rev-vdW-DF2 predicts that trigonal Sn4C3Ge in P3m1, trigonal (-0.75% uniaxial strain parallel to [0001]) has a unit-cell parameter a of 3.731 Å, a length of lattice vector c of 12.60 Å, a mass per unit volume of 6.379 g/cc, an average nearest-neighbor distance of 2.254 Å, a d_min(Ge–first shell) of 2.527 Å and a maximum distance from Ge to its first-shell neighbors of 2.648 Å.
DFT (PBE) predicts that monoclinic Dy2Mn4NiSi4 (dysprosium manganese nickel silicide) in C2/m, monoclinic has a unit-cell parameter a of 10.82 Å, a b-axis lattice constant of 5.330 Å, a length of lattice vector c of 7.872 Å and a conventional unit cell angle β of 131.8 deg.